First-principles data

Task: estimate the MACE-MPA-0 (machine-learned potential) result for orthorhombic Rb2Pd3Te4 in #70 (uniaxial strain ε = +1% along [100]).
Answer: cell volume per atom 32.0 Å3/atom

Q: What does optB88-vdW give for MnFe3PdNi3 in P4mm (+1% uniaxial strain along [110])?
A: The electronic density of states near the Fermi level (within about 0.2 eV) is 0.779 states/eV per atom, the DOS spin polarization near E_F is -54.11 % and the largest local spin magnetic moment μ_spin is 3.441 μ_B.